First-principles data

Calculations on the reaction [C4H9S]* + HfCl4 → Cl* + [C4H9S]HfCl3 at a full inhibitor layer of butanethiol (bound by BuSH → C4H9S* + ½ H2; 5.7 per nm²) on bare Ir(111) slab (in-plane cell area 1.59 nm²) with r2SCAN+rVV10 yield a Bader charge on the reacting Ir atom in the transition state of 0.07 e, a Bader charge on the reacting S atom in the transition state of -0.41 e, a Bader charge on the reacting Hf atom in the transition state of 2.25 e and a Bader charge on the reacting Cl atom in the transition state of -0.47 e.